First-principles data

At the r²SCAN+rVV10 level, C₄H₇ONICl (P1̄, #2) shows a rate of change of the band gap with pressure of -24.0 meV/GPa, a theoretical change in band gap per unit volumetric strain of 0.27 eV, a theoretical logarithmic volume derivative of the minimum direct bandgap of 0.28 eV and a bulk modulus of 11.1 GPa.
According to r²SCAN+rVV10, the 121Sb nuclear gamma resonance (NGR) spectrum of C₄H₁₀Sb (P1̄, #2) has an average Mössbauer isomer shift (IS) referenced to InSb of -0.70 mm/s.